TaZn₂Ga (110) (space group P4/mmm, No. 123) by r²SCAN -> E_surf 1.87 J m⁻²